First-principles data

O-site F adjacent to Hf-site Ti in ZrHfO4 (Pc, monoclinic) (polar orthorhombic phase, Hf and Zr in alternate (001) planes, charge -1, spin 1, on the O site with 2 Hf and 1 Zr at a mean 2.11 Å, about C1 symmetry, nucleus: Ti with 6 O at 2.16 to 2.40 Å and 1 F at 2.19 Å, part of the defect and with the most spin) was studied in PBEsol on HSE06 geometries (remark: transition-metal guests' couplings missed their lab check; much of the isotropic part may be the PAW potential's error; the orbital term is left out, and may be large), where its ⁴⁷Ti isotropic hyperfine coupling constant equals 29.8 MHz.